- antifluorite lithium telluride(111) surface, film 14.9 angstroms in thickness: PBE+D3(BJ)+SOC EA 1.73 eV